Simulation summary

r2SCAN meta-GGA run on LaAuO (space group P4/nmm, tetragonal), substitutional Zn impurity at the Au site, on 1 of 16 sublattice sites finished: unit-cell parameter a = 4.049 Å, unit cell dimension c = 7.568 Å, average distance from the dopant site to its 9 nearest neighbors = 3.203 Å, lattice volume change on a per-atom basis = 0.026 %
r2SCAN+D3(BJ) run on Cu2SnCl6 (space group R3), I substituting for Cl (site 2 of 2), 1 in 24 finished: unit-cell parameter a = 6.400 Å, unit cell dimension c = 17.85 Å, average distance from the impurity site to its closest neighbour = 2.490 Å, lattice volume change on a per-atom basis = 2.746 %
r2SCAN meta-GGA run on ordered Sn0.5Ge0.4Si0.1 (space group C2, monoclinic), substitutional Al impurity at the Sn site (site 4 of 5), on 1 of 15 sublattice sites finished: unit-cell parameter a = 6.035 Å, b = 30.72 Å, unit cell dimension c = 4.251 Å, average distance from the dopant site to its 4 nearest neighbors = 2.500 Å, lattice volume change on a per-atom basis = -1.465 %
r2SCAN meta-GGA run on Ta3Nb2Mo2P7 (space group P3m1, trigonal), substitutional Hf impurity at the Nb site (site 2 of 2), on 1 of 6 sublattice sites finished: unit-cell parameter a = 3.303 Å, unit cell dimension c = 23.01 Å, average distance from the dopant site to its 6 nearest neighbors = 2.585 Å, lattice volume change on a per-atom basis = 0.578 %
DFT (PBEsol) run on MgAuSb (space group I-4m2), Te substituting for Sb, under -2% of biaxial strain in the (001) plane, 1 in 8 finished: unit-cell parameter a = 4.470 Å, unit cell dimension c = 6.692 Å, average distance from the dopant site to its 4 nearest neighbors = 2.873 Å, lattice volume change on a per-atom basis = 1.087 %
r2SCAN+D3(BJ) run on MgPbBr4 (space group P2/m, monoclinic) finished: unit-cell parameter a = 6.286 Å, b = 4.030 Å, unit cell dimension c = 7.356 Å
HSE06 hybrid DFT run on huntite (CaMg3C4O12), substitutional Se impurity at the O site (site 2 of 3), on 1 of 24 sublattice sites finished: unit-cell parameter a = 9.688 Å, unit cell dimension c = 8.143 Å, average distance from the impurity site to its closest neighbour = 1.838 Å, lattice volume change on a per-atom basis = 6.580 %
r2SCAN+D3(BJ) run on TaSn2PtSe8 (space group Pm, monoclinic) finished: unit-cell parameter a = 8.842 Å, b = 3.705 Å, unit cell dimension c = 9.113 Å, density = 6.949 g cm⁻³, average nearest-neighbor distance ⟨dNN⟩ = 2.584 Å, cell angle beta (conventional cell) = 94.74 deg
HSE06 hybrid DFT run on Sr4Bi2O (space group P21/m, monoclinic) finished: unit-cell parameter a = 7.073 Å, b = 7.415 Å, unit cell dimension c = 9.875 Å
r2SCAN+D3(BJ) run on Zr2PS2 (space group R-3m, rhombohedral) finished: unit-cell parameter a = 3.674 Å, unit cell dimension c = 26.69 Å
r2SCAN meta-GGA run on PdCrO4 (space group I41md, tetragonal), substitutional Mo impurity at the Cr site, on 1 of 4 sublattice sites finished: unit-cell parameter a = 6.386 Å, unit cell dimension c = 6.063 Å, average distance from the dopant site to its 6 nearest neighbors = 1.927 Å, lattice volume change on a per-atom basis = 3.060 %
r2SCAN meta-GGA run on TaNb2AlB8 (space group P6/mmm) finished: unit-cell parameter a = 3.053 Å, unit cell dimension c = 13.47 Å
r2SCAN meta-GGA run on Ba2Au4AgZn3 (space group C222), K substituting for Ba, 1 in 6 finished: unit-cell parameter a = 6.658 Å, b = 6.729 Å, unit cell dimension c = 10.27 Å, average distance from the dopant site to its 18 nearest neighbors = 3.560 Å, lattice volume change on a per-atom basis = -0.657 %
r2SCAN meta-GGA run on Au3In (space group Fmmm, orthorhombic) finished: unit-cell parameter a = 6.073 Å, b = 6.067 Å, unit cell dimension c = 16.00 Å, density = 15.90 g cm⁻³, average nearest-neighbor distance ⟨dNN⟩ = 2.908 Å, average distance from Au to its 12 nearest neighbors = 2.968 Å
HSE06 hybrid DFT run on wolframite-type scandium niobate finished: unit-cell parameter a = 4.807 Å, b = 5.679 Å, unit cell dimension c = 5.083 Å, density = 4.833 g cm⁻³, average nearest-neighbor distance ⟨dNN⟩ = 1.935 Å, cell angle beta (conventional cell) = 91.17 deg
HSE06 hybrid DFT run on MgZrTiO5 (space group Cmc21, orthorhombic), substitutional N impurity at the O site (site 5 of 5), 3.33% N doping (remark: doubtful: the cells may be in different spin or electronic states, so their differences needn't come from the stated change) finished: unit-cell parameter a = 3.801 Å, b = 10.07 Å, unit cell dimension c = 10.35 Å, average distance from the dopant site to its 3 nearest neighbors = 2.078 Å, lattice volume change on a per-atom basis = 0.640 %